At the DFT-PBEsol level, rhombohedral TiSiC2(11-20) (R3m) (4.8 Å thick) shows an E_vac − E_VBM of 4.22 eV.
According to DFT (LDA), a two-dimensional (2D) nanosheet of trigonal CaFCl (P3m1) (1 monolayer) (remark: doubtful) has an E_vac − E_VBM of 6.31 eV.
According to RPBE, the (11-20) surface of In2AsSb (P3m1) (6.7 Å film) has an E_vac − E_VBM of 4.89 eV.
At the HSE06@PBE level, tetragonal Bi2O2Se(101) (I4/mmm) (3.7 Å thick) shows an E_vac − E_VBM of 5.61 eV. In the lab, Bi2O2Se (I4/mmm) shows an ionisation energy of 5.1 eV (n-type, valence band level).
According to DFT-PBEsol, WZ InAs(10-10) (7.4 Å thick) has an E_vac − E_VBM of 4.93 eV. Experimentally, InAs (F-43m) has an ionisation energy of 5.31 eV (photothreshold).
According to DFT-PBE, NaCl(110) (11.9 Å thick) has an E_vac − E_VBM of 6.30 eV. As measured, NaCl (Fm-3m) has an ionisation energy of 8.54 eV (photoelectric threshold).
At the r2SCAN+rVV10 level, a two-dimensional (2D) nanosheet of 2H-SnS2 (P-3m1) (2-layer slab) shows an E_vac − E_VBM of 7.05 eV. In experiments on SnS2 (P-3m1), the ionisation energy is 6.44 eV (single crystal, 300 K, slight surface contamination, possible band bending, XPS).
At the DFT (r2SCAN) level, orthorhombic Sc3Al2N5(010) (Immm) (4.4 Å thick) shows an E_vac − E_VBM of 3.92 eV.
At the optB88-vdW level, tetragonal Pb4SnS3Te2(010) (I4mm) (6.2 Å thick) shows an E_vac − E_VBM of 3.94 eV.
At the rev-vdW-DF2 level, hexagonal AlInO3(10-10) (P63/mmc) (11.4 Å thick) shows an E_vac − E_VBM of 5.73 eV.
According to DFT-PBE, the (110) surface of NaNO2 (Imm2) (15.2 Å film) has an E_vac − E_VBM of 5.73 eV.
At the DFT-PBEsol level, the (100) surface of HfTiO4 (Pmn21) (5.8 Å film) shows an E_vac − E_VBM of 7.60 eV.
According to DFT-PBEsol, the (11-20) surface of Al2AsBi (R3m) (4.3 Å film) has an E_vac − E_VBM of 4.94 eV.
At the DFT (LDA) level, the (11-20) surface of MgZn2S3 (P3m1) (3.9 Å film) shows an E_vac − E_VBM of 6.24 eV.
At the DFT-PBE level, a two-dimensional (2D) nanosheet of r-BN (R3m) (2-layer slab) (remark: doubtful) shows an E_vac − E_VBM of 5.73 eV.
According to DFT-PBE, rhombohedral In3Al2PAs4(11-20) (R3m) (6.3 Å thick) has an E_vac − E_VBM of 5.16 eV.